Q: What does DFT (r2SCAN) give for tetragonal Sr2Cu2NiO2Se2 (space group I4/mmm, no. 139)?
A: The volume per atom is 16.7 A^3/atom.

Q: What does DFT (LDA) give for tetragonal Mg5ZnSe (space group P4/mmm, no. 123)?
A: The volume per atom is 21.2 A^3/atom.

Task: estimate the r2SCAN-L result for hexagonal Cu6GaGe (space group P-6m2, no. 187).
Answer: volume per atom 12.5 A^3/atom

Q: What does hybrid DFT (HSE06) give for trigonal BaMnWO6 (space group P312, no. 149) (uniaxially strained by +1% along [11-20])?
A: The volume per atom is 14.4 A^3/atom.